DFT results

| Crystal | Symmetry | Method | me* [m_0] |
|---|---|---|---|
| LaAlV2O8 | P-3m1 | r2SCAN | 6.40 |
| Na2Se2 | P-62m, no. 189 | r2SCAN+rVV10 | 0.26 |
| C8H20N6O4S2 | P-1, no. 2 | r2SCAN+rVV10 | 5.80 |
| Rb3HgPd2F9 | P-3m1 | r2SCAN | 1.20 |